{"compound": "Si52N56H16 model of Si-rich a-SiN:H with 13% hydrogen content", "system": "reaction Si-Si + H2O → Si-OH + H-Si of one molecule with one Si-Si bond, one scissile bond of 2.6 Å chosen for a low-energy transition state, 2 N and 2 Si around the attacked Si, 1 N and 3 Si around the leaving Si at 109°, 112° and 126° to the scissile bond", "method": "r2SCAN+rVV10", "remark": "this method missed its lab check on reaction energies; the glass is a bond-switching model", "reaction Gibbs energy at 25 °C and 1 bar partial pressure of each gas [eV]": -0.67, "reaction Gibbs energy at 400 °C and 1 bar partial pressure of each gas [eV]": -0.03, "reaction Gibbs energy at 900 °C and 1 bar partial pressure of each gas [eV]": 0.78}
{"compound": "a-SiO2 with OH:Si = 1:6 (Si36O75H6 cell)", "system": "reaction Si-O + HCl → Si-Cl + H-O of one molecule with one Si-O bond, attack on Si bonded to 4 O, cleaving one 1.61 Å bond to O that bridges 2 Si at 141°, site chosen for low product energy", "method": "r2SCAN+rVV10", "remark": "this method missed its lab check on reaction energies; the glass is a bond-switching model", "reaction Gibbs energy at 25 °C and 1 bar partial pressure of each gas [eV]": 0.33, "reaction Gibbs energy at 400 °C and 1 bar partial pressure of each gas [eV]": 0.91, "reaction Gibbs energy at 900 °C and 1 bar partial pressure of each gas [eV]": 1.64}
{"compound": "amorphous SiO2", "system": "reaction Si-O + CH3OH → Si-OCH3 + H-O of one molecule with one Si-O bond, at one 1.62 Å bond picked as typical, with the attacked Si bonded to 4 O, and the leaving O to 2 Si at an angle of 142° to the bond", "method": "r2SCAN+rVV10", "remark": "this method missed its lab check on reaction energies; a learned potential made the glass", "reaction Gibbs energy at 25 °C and 1 bar partial pressure of each gas [eV]": 1.12, "reaction Gibbs energy at 400 °C and 1 bar partial pressure of each gas [eV]": 1.79, "reaction Gibbs energy at 900 °C and 1 bar partial pressure of each gas [eV]": 2.64}
{"compound": "amorphous InGaZnO4", "system": "reaction Zn-O + HF → Zn-F + H-O of one molecule with one Zn-O bond, at one 1.99 Å bond picked for a low product, with the attacked Zn bonded to 4 O, and the leaving O to 1 Ga, 1 Zn and 1 In at angles of 100° and 116° to the bond", "method": "r2SCAN+rVV10", "remark": "this method missed its lab check on reaction energies; a learned potential made the glass; other bonds change too; the search is unsure in glasses with a metal; the molecule falls apart with no barrier; includes a lasting rearrangement of the glass", "reaction Gibbs energy at 25 °C and 1 bar partial pressure of each gas [eV]": -0.85, "reaction Gibbs energy at 400 °C and 1 bar partial pressure of each gas [eV]": -0.27, "reaction Gibbs energy at 900 °C and 1 bar partial pressure of each gas [eV]": 0.49}
{"compound": "Si44O66 model of amorphous SiOₓ with x = 1.5", "system": "reaction Si-Si + H2O → Si-OH + H-Si of one molecule with one Si-Si bond, one typical bond, r = 2.33 Å, attacked Si with CN_O = 3 and CN_Si = 1, leaving Si with CN_O = 1 and CN_Si = 3, leaving-atom angles to the bond 104°/108°/114°", "method": "r2SCAN+rVV10", "remark": "this method missed its lab check on reaction energies; the glass is a bond-switching model", "reaction Gibbs energy at 25 °C and 1 bar partial pressure of each gas [eV]": -0.12, "reaction Gibbs energy at 400 °C and 1 bar partial pressure of each gas [eV]": 0.52, "reaction Gibbs energy at 900 °C and 1 bar partial pressure of each gas [eV]": 1.33}
{"compound": "non-crystalline AlN", "system": "reaction Al-N + H2 → Al-H + H-N of one molecule with one Al-N bond, at one 2.06 Å bond picked as typical, with the attacked Al bonded to 4 N, and the leaving N to 5 Al at angles of 90°, 96°, 110° and 154° to the bond", "method": "r2SCAN+rVV10", "remark": "this method missed its lab check on reaction energies; a learned potential made the glass; other bonds change too; the search is unsure in glasses with a metal; the molecule falls apart with no barrier; includes a lasting rearrangement of the glass", "reaction Gibbs energy at 25 °C and 1 bar partial pressure of each gas [eV]": 2.05, "reaction Gibbs energy at 400 °C and 1 bar partial pressure of each gas [eV]": 2.58, "reaction Gibbs energy at 900 °C and 1 bar partial pressure of each gas [eV]": 3.31}
{"compound": "a-SiC:H (42 at.% H, Si40C44H60)", "system": "reaction Si-CH3 + H2 → Si-H + CH4 of one molecule with one Si-CH3 bond, at one 1.88 Å bond picked for a low transition state and for a low product, with the attacked Si bonded to 2 C and 2 Si, and the leaving C to 3 H and 1 Si at angles of 108°, 109° and 114° to the bond", "method": "r2SCAN+rVV10", "remark": "this method missed its lab check on reaction energies; the glass is a bond-switching model", "Gibbs free energy of reaction at 25 °C with the byproduct released to the gas phase and each gas at 1 bar [eV]": -0.47, "Gibbs free energy of reaction at 400 °C with the byproduct released to the gas phase and each gas at 1 bar [eV]": -0.55, "Gibbs free energy of reaction at 900 °C with the byproduct released to the gas phase and each gas at 1 bar [eV]": -0.59}
{"compound": "a-SiCN:H (39 at.% H, Si36N22C28H54)", "system": "reaction Si-CH3 + HBr → Si-Br + CH4 of one molecule with one Si-CH3 bond, a single typical 1.86 Å bond between the attacked Si (bound to 2 N, 2 C) and the leaving C (bound to 3 H, 1 Si, angles to the bond 110°, 111°, 112°)", "method": "r2SCAN+rVV10", "remark": "this method missed its lab check on reaction energies; the glass is a bond-switching model", "Gibbs free energy of reaction at 25 °C with the byproduct released to the gas phase and each gas at 1 bar [eV]": -1.09, "Gibbs free energy of reaction at 400 °C with the byproduct released to the gas phase and each gas at 1 bar [eV]": -1.04, "Gibbs free energy of reaction at 900 °C with the byproduct released to the gas phase and each gas at 1 bar [eV]": -0.94}
{"compound": "non-crystalline Si2N2O", "system": "reaction Si-O + NH3 → Si-NH2 + H-O of one molecule with one Si-O bond, single site chosen for low product energy, bond length: 1.67 Å, attacked Si coordination: 2 O + 2 N, leaving O coordination: 2 Si, bond angle at that O: 89°", "method": "r2SCAN+rVV10", "remark": "this method missed its lab check on reaction energies; a learned potential made the glass; other bonds change too", "reaction Gibbs energy at 25 °C and 1 bar partial pressure of each gas [eV]": 0.57, "reaction Gibbs energy at 400 °C and 1 bar partial pressure of each gas [eV]": 1.22, "reaction Gibbs energy at 900 °C and 1 bar partial pressure of each gas [eV]": 2.04}
{"compound": "non-crystalline In2O3", "system": "reaction In-O + HF → In-F + H-O of one molecule with one In-O bond, single representative site, r(In–O) = 2.3 Å, 7 O on the attacked In, 4 In on the leaving O, angles to the bond 99°/107°/121°", "method": "r2SCAN+rVV10", "remark": "this method missed its lab check on reaction energies; a learned potential made the glass; other bonds change too; the search is unsure in glasses with a metal; the molecule falls apart with no barrier", "reaction Gibbs energy at 25 °C and 1 bar partial pressure of each gas [eV]": 0.22, "reaction Gibbs energy at 400 °C and 1 bar partial pressure of each gas [eV]": 0.78, "reaction Gibbs energy at 900 °C and 1 bar partial pressure of each gas [eV]": 1.50}
{"compound": "Si28B6P4O75 glass (a borophosphosilicate with Si, B and P in the atomic proportions 14:3:2)", "system": "reaction P-O + H2 → P-H + H-O of one molecule with one P-O bond, for cleavage of one 1.57 Å bond chosen for its low final-state energy, with attack on P bound to 4 O and the leaving O bridging 1 P and 1 Si at 163°", "method": "r2SCAN+rVV10", "remark": "this method missed its lab check on reaction energies; the glass is a bond-switching model", "reaction Gibbs energy at 25 °C and 1 bar partial pressure of each gas [eV]": 0.36, "reaction Gibbs energy at 400 °C and 1 bar partial pressure of each gas [eV]": 0.86, "reaction Gibbs energy at 900 °C and 1 bar partial pressure of each gas [eV]": 1.53}
{"compound": "amorphous organosilicate dielectric (SiCOH) averaging 0.33 methyl groups per silicon atom (simulated as Si30C10O55H30)", "system": "reaction Si-CH3 + H2 → Si-H + CH4 of one molecule with one Si-CH3 bond, a single typical 1.84 Å bond between the attacked Si (bound to 3 O, 1 C) and the leaving C (bound to 3 H, 1 Si, angles to the bond 111°, 111°, 111°)", "method": "r2SCAN+rVV10", "remark": "this method missed its lab check on reaction energies; the glass is a bond-switching model", "Gibbs free energy of reaction at 25 °C with the byproduct released to the gas phase and each gas at 1 bar [eV]": 0.12, "Gibbs free energy of reaction at 400 °C with the byproduct released to the gas phase and each gas at 1 bar [eV]": 0.08, "Gibbs free energy of reaction at 900 °C with the byproduct released to the gas phase and each gas at 1 bar [eV]": 0.09}
{"compound": "hydrogen-free a-SiOC containing 9 at.% carbon (Si42C10O64 cell)", "system": "reaction Si-O + H2 → Si-H + H-O of one molecule with one Si-O bond, one typical bond, r = 1.61 Å, θ(Si–O–Si) = 129°, nearest neighbors of attacked Si: 4 O, of leaving O: 2 Si", "method": "r2SCAN+rVV10", "remark": "this method missed its lab check on reaction energies; the glass is a bond-switching model; the attacked bond doesn't fully break", "reaction Gibbs energy at 25 °C and 1 bar partial pressure of each gas [eV]": 2.03, "reaction Gibbs energy at 400 °C and 1 bar partial pressure of each gas [eV]": 2.53, "reaction Gibbs energy at 900 °C and 1 bar partial pressure of each gas [eV]": 3.20}
{"compound": "non-crystalline Hf2Si2O5N2", "system": "reaction Si-O + H2O → Si-OH + H-O of one molecule with one Si-O bond, for cleavage of one typical 1.59 Å bond between the Si under attack (bound to 4 O) and the departing O (bound to 1 Si and 1 Hf, bond angle 129°)", "method": "r2SCAN+rVV10", "remark": "this method missed its lab check on reaction energies; a learned potential made the glass; other bonds change too; the search is unsure in glasses with a metal; the attacked bond doesn't fully break", "reaction Gibbs energy at 25 °C and 1 bar partial pressure of each gas [eV]": 0.70, "reaction Gibbs energy at 400 °C and 1 bar partial pressure of each gas [eV]": 1.37, "reaction Gibbs energy at 900 °C and 1 bar partial pressure of each gas [eV]": 2.24}
{"compound": "Si44N62H26 supercell representing amorphous SiN:H with 20 at% H", "system": "reaction Si-H + H2 → Si-H + H2 of one molecule with one Si-H bond, attack at Si bearing 1 H and 3 N, leaving H attached to 1 Si, at one 1.48 Å bond selected for a low-energy TS", "method": "r2SCAN+rVV10", "remark": "this method missed its lab check on reaction energies; the glass is a bond-switching model; an exchange, so it measures only a rearrangement of the glass", "Gibbs free energy of reaction at 25 °C with the byproduct released to the gas phase and each gas at 1 bar [eV]": 0.00, "Gibbs free energy of reaction at 400 °C with the byproduct released to the gas phase and each gas at 1 bar [eV]": 0.00, "Gibbs free energy of reaction at 900 °C with the byproduct released to the gas phase and each gas at 1 bar [eV]": 0.00}
{"compound": "non-crystalline Si3N4", "system": "reaction Si-N + HCl → Si-Cl + H-N of one molecule with one Si-N bond, one bond selected for low E_TS, r = 1.65 Å, CN(attacked Si) = 4 N, CN(leaving N) = 3 Si, θ(Si–N–Si) = 118° and 132° relative to the bond", "method": "r2SCAN+rVV10", "remark": "this method missed its lab check on reaction energies; a learned potential made the glass; the molecule falls apart with no barrier; the attacked bond doesn't fully break", "reaction Gibbs energy at 25 °C and 1 bar partial pressure of each gas [eV]": 0.60, "reaction Gibbs energy at 400 °C and 1 bar partial pressure of each gas [eV]": 1.22, "reaction Gibbs energy at 900 °C and 1 bar partial pressure of each gas [eV]": 2.04}